Calculated properties

formula & space group & method & result \\
\hline
MoSi5Ge6 & P3m1 & GFN1-xTB (tight binding) & density of states within about 0.4 eV of the Fermi energy 0.582 states/eV per atom; Voigt–Reuss–Hill shear modulus 26.06 GPa; VRH Young's modulus 70.12 GPa; elastic stiffness constant C$_{11}$ 110.9 GPa; elastic stiffness constant C$_{12}$ 46.64 GPa; elastic stiffness constant C$_{13}$ 58.40 GPa \\
tetragonal Ga$_2$Ta & P4/mmm, no. 123 & TPSS & density of states within about 0.4 eV of the Fermi energy 0.526 states/eV per atom \\